Calculated properties

Calculations on Ti(NH2)I3(ads) → TiI3(ads) + NH2(ads) on mixed-terminated (N/Ti) TiN(100) with harmonic transition-state theory on optB88-vdW//rev-vdW-DF2 (remark: the same calculation in rev-vdW-DF2 missed its lab check on barriers) yield a log10(k_1/s⁻¹), forward step, T = 200 °C of -3.6, a log10(k_1/s⁻¹), forward step, T = 300 °C of -0.6, a log10(k_1/s⁻¹), forward step, T = 400 °C of 1.5 and a log10 of the site-normalized backward rate constant in s⁻¹ at unit coverages, 300 °C of 10.8.
With harmonic transition-state theory on rev-vdW-DF2, we obtain for the reaction WBr5* + H* → WBr4* + HBr* on Si-terminated tetragonal WSi2(112) (remark: this method missed its lab check on barriers) a log10 of the forward rate constant in site⁻¹ s⁻¹ at 200 °C and unit coverages of -5.3, a log10 of the forward rate constant in site⁻¹ s⁻¹ at 300 °C and unit coverages of -1.9 and a log10 of the forward rate constant in site⁻¹ s⁻¹ at 400 °C and unit coverages of 0.4.
Calculations on the reaction SiOC(CH3)(CHC(CH3)(O))* → acac* + Si* on Co/Si-terminated CoSi(100) (acac: acetylacetonate) with harmonic transition-state theory on r²SCAN+rVV10//rev-vdW-DF2 (remark: the same calculation in rev-vdW-DF2 missed its lab check on barriers; the slab's lower magnetic state isn't used) yield a log10(k_1/s⁻¹), forward step, T = 200 °C of 2.8, a log10(k_1/s⁻¹), forward step, T = 300 °C of 4.6, a log10(k_1/s⁻¹), forward step, T = 400 °C of 5.9 and a log10 of the site-normalized backward rate constant in s⁻¹ at unit coverages, 300 °C of 4.9.
With harmonic transition-state theory on rev-vdW-DF2, we obtain for the reaction Ni(iPr-amd)2* → Ni(CH3CH(CH3)NC(CH3)NC(CH3)CH3)(iPr-amd)* + H* on Al/Ni-terminated NiAl(110) (iPr-amd: N,N'-diisopropylacetamidinate) (remark: this method missed its lab check on barriers) a log10(k_1/s⁻¹), forward step, T = 200 °C of 3.2, a log10(k_1/s⁻¹), forward step, T = 300 °C of 5.0, a log10(k_1/s⁻¹), forward step, T = 400 °C of 6.3, a log10 of the site-normalized backward rate constant in s⁻¹ at unit coverages, 300 °C of -1.2 and a log10 of the reactive sticking coefficient at 300 °C of 0.0.
Calculations on *CHNH → *HCN + *H on C54-TiSi2(111) (Si-terminated) with harmonic transition-state theory on r²SCAN+rVV10//rev-vdW-DF2 (remark: the same calculation in rev-vdW-DF2 missed its lab check on barriers) yield a log10(k_1/s⁻¹), forward step, T = 200 °C of 1.4, a log10(k_1/s⁻¹), forward step, T = 300 °C of 3.5, a log10(k_1/s⁻¹), forward step, T = 400 °C of 4.9 and a log10 of the site-normalized backward rate constant in s⁻¹ at unit coverages, 300 °C of 5.7.
Calculations on H loss from cyclo[CH2CH2CH2CH2CH2CH2CHCH]* to the surface, giving cyclo[CH2CH2CH2CHCH2CH2CHCH]* + H*, on Cu(111) with harmonic transition-state theory on RPBE//rev-vdW-DF2 (remark: the reactant is unbound in this method, so this means little) yield a log10(k_1/s⁻¹), forward step, T = 200 °C of -5.6, a log10(k_1/s⁻¹), forward step, T = 300 °C of -2.3 and a log10(k_1/s⁻¹), forward step, T = 400 °C of -0.1.
With harmonic transition-state theory on optB88-vdW//rev-vdW-DF2, we obtain for cyclo[C(CH2CH3)(SiCl)CHCHCHCH]* ⟶ cyclo[C(CH2CH3)(Si)CHCHCHCH]* + Cl* on NiSi2(111) with Si termination (remark: the same calculation in rev-vdW-DF2 missed its lab check on barriers) a log10(k_1/s⁻¹), forward step, T = 200 °C of 4.2, a log10(k_1/s⁻¹), forward step, T = 300 °C of 6.0, a log10(k_1/s⁻¹), forward step, T = 400 °C of 7.2 and a log10 of the site-normalized backward rate constant in s⁻¹ at unit coverages, 300 °C of 5.0.
Calculations on the reaction cyclo[CCCHCHCHCH]* → CCHCHCHCHC* on Ir(111) with harmonic transition-state theory on rev-vdW-DF2 (remark: this method missed its lab check on barriers) yield a log10(k_1/s⁻¹), forward step, T = 200 °C of 3.3, a log10(k_1/s⁻¹), forward step, T = 300 °C of 5.1, a log10(k_1/s⁻¹), forward step, T = 400 °C of 6.3 and a log10(k_−1/s⁻¹), reverse step, T = 300 °C of 0.7.
Calculations on the reaction NiCl2* + SiI3* → NiCl* + SiClI3* on Ni-terminated δ-Ni2Si(100) (axes b < a < c) with harmonic transition-state theory on optB88-vdW//rev-vdW-DF2 (remark: the same calculation in rev-vdW-DF2 missed its lab check on barriers; the path may rise further; only an estimate, as no saddle converged; further bonds break past the saddle) yield a log10 of the forward rate constant in site⁻¹ s⁻¹ at 200 °C and unit coverages of 0.2, a log10 of the forward rate constant in site⁻¹ s⁻¹ at 300 °C and unit coverages of 2.5, a log10 of the forward rate constant in site⁻¹ s⁻¹ at 400 °C and unit coverages of 4.1 and a log10 of the site-normalized backward rate constant in s⁻¹ at unit coverages, 300 °C of 13.1.
With harmonic transition-state theory on rev-vdW-DF2, we obtain for the reaction BHOH* → BOH* + H* on Mo(111) (remark: this method missed its lab check on barriers) a log10(k_1/s⁻¹), forward step, T = 200 °C of 11.1, a log10(k_1/s⁻¹), forward step, T = 300 °C of 11.4, a log10(k_1/s⁻¹), forward step, T = 400 °C of 11.7 and a log10 of the site-normalized backward rate constant in s⁻¹ at unit coverages, 300 °C of 10.3.
Calculations on the reaction Al(CH3)Br* → AlBr* + CH3* on Al-terminated γ-TiAl(110) with harmonic transition-state theory on r²SCAN+rVV10//rev-vdW-DF2 (remark: the same calculation in rev-vdW-DF2 missed its lab check on barriers; the slab's lower magnetic state isn't used) yield a log10(k_1/s⁻¹), forward step, T = 200 °C of 7.8, a log10(k_1/s⁻¹), forward step, T = 300 °C of 8.6, a log10(k_1/s⁻¹), forward step, T = 400 °C of 9.1 and a log10 of the site-normalized backward rate constant in s⁻¹ at unit coverages, 300 °C of 11.7.
Calculations on the reaction SiIOC(CH3)(CHC(CH3)(O))* → SiOC(CH3)(CHC(CH3)(O))* + I* on Ru/Si-terminated CsCl-type RuSi(110) with harmonic transition-state theory on optB88-vdW//rev-vdW-DF2 (remark: the same calculation in rev-vdW-DF2 missed its lab check on barriers) yield a log10(k_1/s⁻¹), forward step, T = 200 °C of 9.3, a log10(k_1/s⁻¹), forward step, T = 300 °C of 9.7, a log10(k_1/s⁻¹), forward step, T = 400 °C of 10.0 and a log10 of the site-normalized backward rate constant in s⁻¹ at unit coverages, 300 °C of 9.1.
With harmonic transition-state theory on rev-vdW-DF2, we obtain for the reaction cyclo[C(CHCH3)CHCHCHCHCH]* → cyclo[C(CHCH2)CHCHCHCHCH]* + H* on Ru(0001) precovered with 2.0 CN per nm² (cell cross-section 1.02 nm^2) (remark: this method missed its lab check on clean surfaces' barriers) a log10(k_1/s⁻¹), forward step, T = 200 °C of 6.7, a log10(k_1/s⁻¹), forward step, T = 300 °C of 7.8, a log10(k_1/s⁻¹), forward step, T = 400 °C of 8.6 and a log10 of the site-normalized backward rate constant in s⁻¹ at unit coverages, 300 °C of 3.9.
Calculations on the splitting of surface-bound SiH3N(C(CH3)(NCH(CH3)2))(CH(CH3)2) into surface-bound SiH3 and N,N'-diisopropylacetamidinate fragments on the Si-terminated (111) face of CoSi2 (iPr-amd: N,N'-diisopropylacetamidinate) with harmonic transition-state theory on RPBE//rev-vdW-DF2 (remark: the reactant is unbound in this method, so this means little) yield a log10(k_1/s⁻¹), forward step, T = 200 °C of 6.5, a log10(k_1/s⁻¹), forward step, T = 300 °C of 7.6 and a log10(k_1/s⁻¹), forward step, T = 400 °C of 8.3.
Calculations on the surface reaction MoO2Br(a) → MoO2(a) + Br(a) on the Si termination of hexagonal MoSi2(10-11) with harmonic transition-state theory on rev-vdW-DF2 (remark: this method missed its lab check on barriers) yield a log10(k_1/s⁻¹), forward step, T = 200 °C of 6.1, a log10(k_1/s⁻¹), forward step, T = 300 °C of 7.2 and a log10(k_1/s⁻¹), forward step, T = 400 °C of 7.9.
With harmonic transition-state theory on optB88-vdW//rev-vdW-DF2, we obtain for Ni(NO)* → Ni* + NO* on the Ni(111) surface (remark: the same calculation in rev-vdW-DF2 missed its lab check on barriers; a ligand is bound by another atom than usual) a log10(k_1/s⁻¹), forward step, T = 200 °C of 11.0, a log10(k_1/s⁻¹), forward step, T = 300 °C of 11.3 and a log10(k_1/s⁻¹), forward step, T = 400 °C of 11.6.
Calculations on the reaction Cu(hfac)* → Cu(CF3C(O)CC(CF3)O)* + H* on Al-terminated θ-CuAl2(001) (hfac: hexafluoroacetylacetonate) with harmonic transition-state theory on rev-vdW-DF2 (remark: this method missed its lab check on barriers; the barrier may be too low, as DFT didn't follow the whole path) yield a log10(k_1/s⁻¹), forward step, T = 200 °C of -7.6, a log10(k_1/s⁻¹), forward step, T = 300 °C of -3.8, a log10(k_1/s⁻¹), forward step, T = 400 °C of -1.2 and a log10 of the site-normalized backward rate constant in s⁻¹ at unit coverages, 300 °C of 3.2.
With harmonic transition-state theory on rev-vdW-DF2, we obtain for the reaction Ta(CH3OH)(CH3O)2(NH)* → Ta(CH3O)2(NH)* + CH3OH* on N-terminated ε-TaN(10-11) (remark: this method missed its lab check on barriers) a log10(k_1/s⁻¹), forward step, T = 200 °C of 9.3, a log10(k_1/s⁻¹), forward step, T = 300 °C of 10.1, a log10(k_1/s⁻¹), forward step, T = 400 °C of 10.8 and a log10 of the site-normalized backward rate constant in s⁻¹ at unit coverages, 300 °C of 3.1.
With harmonic transition-state theory on RPBE//rev-vdW-DF2, we obtain for the loss of one H atom from adsorbed CH2OH to the Al/Co-terminated CoAl(110) surface, leaving HCHO* and H* a log10(k_1/s⁻¹), forward step, T = 200 °C of 7.7, a log10(k_1/s⁻¹), forward step, T = 300 °C of 8.7, a log10(k_1/s⁻¹), forward step, T = 400 °C of 9.4 and a log10 of the site-normalized backward rate constant in s⁻¹ at unit coverages, 300 °C of 0.6.
With harmonic transition-state theory on optB88-vdW//rev-vdW-DF2, we obtain for the reaction CNH2* → NH2* + C* on Si-terminated HfSi(210) (axes b < c < a) (remark: the same calculation in rev-vdW-DF2 missed its lab check on barriers) a log10(k_1/s⁻¹), forward step, T = 200 °C of 0.1, a log10(k_1/s⁻¹), forward step, T = 300 °C of 2.6 and a log10(k_1/s⁻¹), forward step, T = 400 °C of 4.4.
Calculations on SiClN(CH3)2* → SiN(CH3)2* + Cl* on the Si-terminated Mo3Si(110) surface with harmonic transition-state theory on rev-vdW-DF2 (remark: this method missed its lab check on barriers) yield a log10(k_1/s⁻¹), forward step, T = 200 °C of 8.0, a log10(k_1/s⁻¹), forward step, T = 300 °C of 9.1, a log10(k_1/s⁻¹), forward step, T = 400 °C of 9.9 and a log10 of the site-normalized backward rate constant in s⁻¹ at unit coverages, 300 °C of 11.0.
Calculations on the reaction SiI* + H* → HI* + Si* on Si-terminated TiSi(210) (axes b < c < a) with harmonic transition-state theory on optB88-vdW//rev-vdW-DF2 (remark: the same calculation in rev-vdW-DF2 missed its lab check on barriers; the saddle is only one stage's, and another may be higher; DFT didn't follow the whole path) yield a log10 of the forward rate constant in site⁻¹ s⁻¹ at 200 °C and unit coverages of -4.6, a log10 of the forward rate constant in site⁻¹ s⁻¹ at 300 °C and unit coverages of -1.5, a log10 of the forward rate constant in site⁻¹ s⁻¹ at 400 °C and unit coverages of 0.7 and a log10 of the site-normalized backward rate constant in s⁻¹ at unit coverages, 300 °C of 6.2.
Calculations on CCHCHCO(ads) → CCCHCO(ads) + H(ads) on the W(110) surface with harmonic transition-state theory on optB88-vdW//rev-vdW-DF2 (remark: the same calculation in rev-vdW-DF2 missed its lab check on barriers) yield a log10(k_1/s⁻¹), forward step, T = 200 °C of 1.3, a log10(k_1/s⁻¹), forward step, T = 300 °C of 3.4, a log10(k_1/s⁻¹), forward step, T = 400 °C of 4.9 and a log10 of the site-normalized backward rate constant in s⁻¹ at unit coverages, 300 °C of 2.9.
With harmonic transition-state theory on r²SCAN+rVV10//rev-vdW-DF2, we obtain for Rh(CH3)(PF3)2(ads) → Rh(PF3)2(ads) + CH3(ads) on mixed-terminated (Al/Rh) RhAl(110) (remark: the same calculation in rev-vdW-DF2 missed its lab check on barriers) a log10(k_1/s⁻¹), forward step, T = 200 °C of 12.0, a log10(k_1/s⁻¹), forward step, T = 300 °C of 12.1, a log10(k_1/s⁻¹), forward step, T = 400 °C of 12.2 and a log10 of the site-normalized backward rate constant in s⁻¹ at unit coverages, 300 °C of 5.8.
With harmonic transition-state theory on rev-vdW-DF2, we obtain for the reaction acac* → CH3C(O)CHC(CH2)O* + H* on Si-terminated PtSi(011) (axes b < a < c) (acac: acetylacetonate) (remark: this method missed its lab check on barriers) a log10(k_1/s⁻¹), forward step, T = 200 °C of 8.8, a log10(k_1/s⁻¹), forward step, T = 300 °C of 9.3, a log10(k_1/s⁻¹), forward step, T = 400 °C of 9.7 and a log10 of the site-normalized backward rate constant in s⁻¹ at unit coverages, 300 °C of 4.9.
With harmonic transition-state theory on r²SCAN+rVV10//rev-vdW-DF2, we obtain for AlH2F* → AlHF* + H* on the Al-terminated Al3Ta(110) surface (remark: the same calculation in rev-vdW-DF2 missed its lab check on barriers) a log10(k_1/s⁻¹), forward step, T = 200 °C of 6.0, a log10(k_1/s⁻¹), forward step, T = 300 °C of 7.4, a log10(k_1/s⁻¹), forward step, T = 400 °C of 8.4 and a log10 of the reactive sticking coefficient at 300 °C of 0.0.
Calculations on the SiH3SiH2SiH2* → SiH3SiH2* + SiH2* step on the Si-terminated ZrSi2(021) slab (bulk axes ordered c < a < b) with harmonic transition-state theory on rev-vdW-DF2 (remark: this method missed its lab check on barriers) yield a log10(k_1/s⁻¹), forward step, T = 200 °C of 7.4, a log10(k_1/s⁻¹), forward step, T = 300 °C of 8.4, a log10(k_1/s⁻¹), forward step, T = 400 °C of 9.1 and a log10 of the site-normalized backward rate constant in s⁻¹ at unit coverages, 300 °C of 3.4.
With harmonic transition-state theory on optB88-vdW//rev-vdW-DF2, we obtain for the SiHCl3* → SiCl3* + H* step on the Si-terminated RhSi(011) slab (MnP prototype, axes b < a < c) (remark: the same calculation in rev-vdW-DF2 missed its lab check on barriers) a log10(k_1/s⁻¹), forward step, T = 200 °C of 11.3, a log10(k_1/s⁻¹), forward step, T = 300 °C of 11.5, a log10(k_1/s⁻¹), forward step, T = 400 °C of 11.6, a log10 of the site-normalized backward rate constant in s⁻¹ at unit coverages, 300 °C of 3.9 and a log10 of the reactive sticking coefficient at 300 °C of -0.2.
With harmonic transition-state theory on RPBE//rev-vdW-DF2, we obtain for the loss of one H atom from adsorbed Sc(C2H5)I2 to the Al/Sc-terminated Al3Sc(111) surface, leaving Sc(C2H4)I2* and H* (remark: the barrier may be too low, as DFT didn't follow the whole path) a log10(k_1/s⁻¹), forward step, T = 200 °C of 5.8, a log10(k_1/s⁻¹), forward step, T = 300 °C of 7.0, a log10(k_1/s⁻¹), forward step, T = 400 °C of 8.0 and a log10 of the site-normalized backward rate constant in s⁻¹ at unit coverages, 300 °C of 9.3.
Calculations on CH3CHOH(ads) → CH2CHOH(ads) + H(ads) on the Co(0001) surface with harmonic transition-state theory on RPBE//rev-vdW-DF2 yield a log10(k_1/s⁻¹), forward step, T = 200 °C of 8.6, a log10(k_1/s⁻¹), forward step, T = 300 °C of 9.3, a log10(k_1/s⁻¹), forward step, T = 400 °C of 9.9 and a log10 of the site-normalized backward rate constant in s⁻¹ at unit coverages, 300 °C of 7.5.
Calculations on the loss of one H atom from adsorbed C2H5 to the Ni/Si-terminated NiSi(111) surface, leaving CH3CH* and H* with harmonic transition-state theory on optB88-vdW//rev-vdW-DF2 (remark: the same calculation in rev-vdW-DF2 missed its lab check on barriers; the barrier may be too low, as DFT didn't follow the whole path) yield a log10(k_1/s⁻¹), forward step, T = 200 °C of -1.3, a log10(k_1/s⁻¹), forward step, T = 300 °C of 1.1, a log10(k_1/s⁻¹), forward step, T = 400 °C of 2.9 and a log10 of the site-normalized backward rate constant in s⁻¹ at unit coverages, 300 °C of 2.0.
With harmonic transition-state theory on r²SCAN+rVV10//rev-vdW-DF2, we obtain for the surface reaction Mo(NH)Cl4(ads) → Mo(HCl)NCl3(ads) on Mo/N-terminated β-Mo2N(001) (remark: the same calculation in rev-vdW-DF2 missed its lab check on barriers; no saddle was found on the path) a log10(k_1/s⁻¹), forward step, T = 200 °C of -2.1, a log10(k_1/s⁻¹), forward step, T = 300 °C of 1.0 and a log10(k_1/s⁻¹), forward step, T = 400 °C of 3.2.